DFT results

tetragonal lithium metaborate, temperature: 300, grain: 20, mass of: Li, mass: 1.0 by Boltzmann equation in the hybrid HSE06, with Li's mass set to 1 -> share of the lattice thermal conductivity that is tunnelling between modes at 300 K by the Boltzmann equation in HSE06, with one element's mass changed 0.52 %, share of the heat-carrying phonons' scattering that is by four-phonon collisions at 300 K by the Boltzmann equation in HSE06, with one element's mass changed 1.5 %, free path beyond which half of the heat is carried at 300 K by the Boltzmann equation in HSE06, with one element's mass changed 116.4 nm, lattice thermal conductivity along a at 300 K by the Boltzmann equation in HSE06, with one element's mass changed 79.81 W/(m K), lattice thermal conductivity along b at 300 K by the Boltzmann equation in HSE06, with one element's mass changed 79.81 W/(m K), lattice thermal conductivity along c at 300 K by the Boltzmann equation in HSE06, with one element's mass changed 83.93 W/(m K)